DFT results

At the HSE level, a neutral Ca vacancy in orthorhombic Sr₂CaIr in Pnma (32 atoms per supercell, pure elements as reference) (remark: doubtful: it includes the strain energy of another functional's geometry) shows a formation energy of 1.96 eV.

According to DFT-LDA, neutral interstitial Cu in trigonal CdHgSeTe in P3m1 (48 atoms per supercell, pure elements as reference) (remark: doubtful: it includes the strain energy of another functional's geometry) has a formation energy of 1.41 eV.

At the r²SCAN level, a neutral La vacancy in tetragonal La₂Rh₄Ge₃Si in P4̄m2 (30 atoms per supercell, pure elements as reference) shows a formation energy of 4.52 eV.

According to SevenNet-0 (machine-learned potential), neutral antisite Al on the Cu sublattice in hexagonal LaCu₂Al₃ in P6/mmm (72 atoms per supercell, pure elements as reference) has a formation energy of 0.20 eV.